## F-43m ZnS(110) on I-42d CuAlS2(110)
HSE06 results
remark: this method missed its lab check
conduction band offset of ZnS with respect to CuAlS2: -0.44 eV

## Pnma SrZrO3(010) on Im-3m Fe(100)
r2SCAN+rVV10 results
remark: it rests on a soft mode; this method missed its lab check
film's out-of-plane static permittivity: 34.4

## SrTiO3–BaTiO3 heterointerface, (001) orientation, at the in-plane lattice constant of KTaO3
a dielectric-dependent hybrid with spin–orbit coupling results
remark: this method failed a lab check: barrier for electrons
conduction band offset of BaTiO3 with respect to SrTiO3: -0.165 eV

## RhSn2/Ge(100) Schottky contact
r2SCAN results
interfacial energy per unit area (γ_int): 0.78 J/m2

## SrVO3/Si(100) Schottky contact
r2SCAN with HSE06 band edges results
remark: this method failed its lab check
n-type SBH: 0.40 eV
p-type SBH: 0.72 eV

## Zn(0001) on V2O5(001) (shcherbinaite structure)
r2SCAN+rVV10 with HSE06 band edges results
n-type SBH: 0.54 eV

## cubic Mo(100) on top of cubic Lu2O3(100)
r2SCAN+rVV10 with HSE06 band edges results
remark: this method failed a lab check: a barrier's change between two metals on one substrate
n-type SBH: 1.45 eV
p-type SBH: 4.26 eV

## largely disordered BaTi on amorphous Al2O3 with 7 O/nm² between them
r2SCAN results
remark: a learned potential made the glass
vacuum WF of the gate electrode with the dielectric removed: 2.565 eV

## cubic Nb3Ge(100) on tetragonal ZnP2(001)
r2SCAN+rVV10 results
shortest interatomic distance across the interface: 2.50 Å
interface dipole (ID): -0.14 eV

## P-6m2 TaN(10-10) on P42/mnm MgF2(100)
r2SCAN+rVV10 results
shortest interatomic distance across the interface: 2.19 Å
interface dipole (ID): -0.62 eV

## In0.8125Al0.1875P/In0.5Ga0.5As on InP(001)
HSE06 with spin–orbit coupling results
conduction band offset of In0.5Ga0.5As with respect to In0.8125Al0.1875P: -0.537 eV
valence band offset of In0.8125Al0.1875P with respect to In0.5Ga0.5As: -0.487 eV
calculated band gap Eg of In0.8125Al0.1875P: 1.676 eV
calculated band gap Eg of In0.5Ga0.5As: 0.652 eV

## In0.8125Al0.1875As0.625P0.375/InAs on AlAs0.1875Sb0.8125(001)
HSE06 with spin–orbit coupling results
conduction band offset of InAs with respect to In0.8125Al0.1875As0.625P0.375: -0.409 eV
valence band offset of In0.8125Al0.1875As0.625P0.375 with respect to InAs: -0.136 eV
calculated band gap Eg of In0.8125Al0.1875As0.625P0.375: 0.852 eV
calculated band gap Eg of InAs: 0.307 eV

## PdGe(001)/Ge(111) interface with C substituted for Ge, 1.2×10¹⁴ atoms/cm²
HSE06 results
remark: another sort of site lies lower; an idealized interface; the same calculation in r2SCAN failed its lab check
site energy w.r.t. the main interface site (substitutional, bulk-like Ge): 0.54 eV
solute energy relative to the main interface site (Ge site, third atomic layer on the Ge side): 0.24 eV
energy change on moving the impurity from the main interface site to a substitutional site in the first germanium atomic layer: 0.00 eV
ΔE (substituting for Ge in bulk PdGe, relative to the main interface site): 2.49 eV

## Immm Nb3B4(001) on P42/mnm TiO2(100)
r2SCAN+rVV10 results
shortest interatomic distance across the interface: 1.99 Å
interface dipole (ID): -1.29 eV

## I4/mmm Na4OI2(001) on P-4m2 InGaAs2(100) [zincblende (110)]
r2SCAN+rVV10 with HSE06 band edges results
valence band offset of Na4OI2 with respect to InGaAs2: -0.84 eV
conduction band offset of Na4OI2 with respect to InGaAs2: 2.32 eV

## largely disordered AlY on amorphous HfO2 with 4.5 O/nm² between them
r2SCAN results
remark: a learned potential made the glass
vacuum WF of the gate electrode with the dielectric removed: 3.134 eV

## In0.375Al0.4375Ga0.1875As–AlAs0.75Sb0.25 heterointerface, (001) orientation, at the in-plane lattice constant of InP
HSE06 with spin–orbit coupling results
conduction band offset of AlAs0.75Sb0.25 with respect to In0.375Al0.4375Ga0.1875As: 0.250 eV
valence band offset of In0.375Al0.4375Ga0.1875As with respect to AlAs0.75Sb0.25: -0.026 eV
calculated band gap Eg of In0.375Al0.4375Ga0.1875As: 1.276 eV
calculated band gap Eg of AlAs0.75Sb0.25: 1.500 eV

## cubic AlAs(110) on tetragonal CdSiAs2(110)
r2SCAN+rVV10 results
W_sep: 1.67 J/m2
shortest interatomic distance across the interface: 2.40 Å
interfacial dipole step Δ_dip: 0.04 eV

## tetragonal ZnSnAs2(110) on a cubic AlAs(110) substrate
r2SCAN+rVV10 results
remark: not checked against measurements
valence band offset of ZnSnAs2 with respect to AlAs: 0.62 eV
conduction band offset of ZnSnAs2 with respect to AlAs: -0.77 eV

## Pnma SrZrO3(010) on I41/amd Mo2N(001)
r2SCAN+rVV10 results
remark: this method missed its lab check
bulk static dielectric constant of the film material along the film normal: 36.0
clamped-ion bulk permittivity of the film material in the film thickness direction: 4.25

## cubic Ir(111) on orthorhombic Sr2Ge(010)
r2SCAN+rVV10 results
shortest interatomic distance across the interface: 2.52 Å
interface dipole (ID): 3.37 eV

## cubic Rh(110) on trigonal Te(10-10)
r2SCAN+rVV10 results
shortest interatomic distance across the interface: 2.50 Å
interface dipole (ID): 0.09 eV

## P4/nmm LaOF(001) on Fm-3m Pd(100)
r2SCAN+rVV10 results
remark: this method missed its lab check
optical dielectric constant of the film along the surface normal: 3.15

## La0.5Y0.5LuO3–LaSc0.75In0.25O3 heterointerface, (001) orientation, at the in-plane lattice constant of LaSc0.75In0.25O3
a dielectric-dependent hybrid with spin–orbit coupling results
remark: this method failed a lab check: barrier for electrons
conduction band offset of LaSc0.75In0.25O3 with respect to La0.5Y0.5LuO3: -0.485 eV

## Pm-3m MgPd(100) on P-3m1 BaMg2Bi2(10-11)
r2SCAN+rVV10 results
shortest interatomic distance across the interface: 2.50 Å
interface dipole (ID): 1.35 eV

## cubic NiSi2(110) on top of rhombohedral Ba2NF(10-14)
r2SCAN+rVV10 with HSE06 band edges results
remark: this method failed a lab check: a barrier's change between two metals on one substrate
n-type SBH: 0.54 eV
p-type SBH: 1.30 eV

## RuAl on Si(001)
r2SCAN with HSE06 band edges results
remark: this method failed its lab check
n-type SBH: 0.68 eV
p-type SBH: 0.44 eV

## NiSi2/c-BN(001) Schottky contact
r2SCAN results
interfacial energy per unit area (γ_int): 3.16 J/m2

## tetragonal YB4(110) on orthorhombic BaAg2(011)
r2SCAN+rVV10 results
W_sep: 2.13 J/m2
shortest interatomic distance across the interface: 2.31 Å
contact potential difference Φ(YB4) − Φ(BaAg2): 2.57 eV

## Si0.9Zr0.1O2 on top of WS2 monolayer
dielectric-dependent PBE0 results
remark: a learned potential made the glass; this method failed its lab check
calculated dielectric film band gap (Eg): 9.390 eV

## monoclinic Nb2O5(100) on trigonal SrMg2Sb2(0001)
r2SCAN+rVV10 results
W_sep: 0.78 J/m2
shortest interatomic distance across the interface: 2.02 Å
interface dipole (ID): 0.81 eV

## Co3Nb on amorphous ZrO2
r2SCAN results
remark: a learned potential made the glass
vacuum WF of the gate electrode with the dielectric removed: 4.132 eV
unrelaxed work of adhesion: 2.736 J/m2